DFT-HSE06 gives a •As≡Ga3 dangling bond with an added F, near the interface of HfO<sub>2</sub> on GaAs(110) (interface 2: lower (110) face of GaAs abutting HfO<sub>2</sub>, 1.1 Å into GaAs) (remark: one site in one model; one charge is only metastable; a lower structure may be missing; the passivant also bonds to other atoms; the passivant doesn't stay bonded at the defect; the defect moves or rebonds away from this site; a nearby site is lower; a lower state of another sort isn't counted; its depth differs with its charge; this method missed its lab check) a 0/-1 CTL relative to the GaAs VBM of -1.54 eV.